Ti₃Sr₂BaO₉ [P-3m1, trigonal], Cl_O (site 2 of 2), 1 out of 18
functional: MACE-MPA-0 (machine-learned potential)
substitution energy: 2.72 eV

Al₂PSb [R3m, rhombohedral]
functional: PBE
lattice constant a: 4.142 Å
lattice constant c: 20.41 Å
density: 3.396 g/cm³
mean distance to the nearest neighbour: 2.468 Å
shortest distance between two atoms: 2.387 Å

Sn₂S₃Se [Cm, monoclinic], sheet, layer number N = 1
functional: r²SCAN+D3(BJ)-ATM
remark: doubtful
electron affinity: 5.13 eV

VTaSb₂O₁₀ [Cm, monoclinic]
functional: LDA+U
remark: doubtful: it includes the strain energy of another functional's geometry
energy of mixing from TaSbO5 and VSbO5 in the Pm structure: -0.467 meV/atom

α-GeTe(11-20) surface, 6.3 Å thin film
functional: PBE
electron affinity: 4.31 eV
observed: GeTe (R3m): electron affinity 4.2 eV (2e+20 carriers per cm³, from Al-Al2O3-GeTe junction, tunnelling)

GaInTe₂ [P-6m2, hexagonal]
functional: MACE-MPA-0+D3(BJ) (machine-learned potential)
bulk modulus: 22 GPa

MgS [P6₃mc, hexagonal], v_Mg⁰ (site 1 of 4), supercell size: 48 atoms
functional: PBE
net spin moment of the cell: 2 μB
largest spin moment on one atom: 0.443 μB

Ta₂LuYO₈ [P2, monoclinic]
functional: SevenNet-l3i5 (machine-learned potential)
bulk modulus: 78 GPa

MoTi₃N₂ [Imm2, orthorhombic]
functional: r²SCAN
lattice constant a: 4.171 Å
lattice constant b: 4.175 Å
lattice constant c: 8.593 Å
density: 5.939 g/cm³
mean distance to the nearest neighbour: 2.026 Å
shortest distance between two atoms: 1.983 Å

TiOCl [Pmmn, orthorhombic], sheet, layer number N = 1
functional: LDA
cleavage energy: 0.18 J/m2

NiCoHfSi₂ [C2/m, monoclinic]
functional: r²SCAN
density of states within about 0.2 eV of the Fermi level: 0.619 states/eV per atom

Al₂InScN₄ [Pm, monoclinic]
functional: PBE
bulk modulus: 155 GPa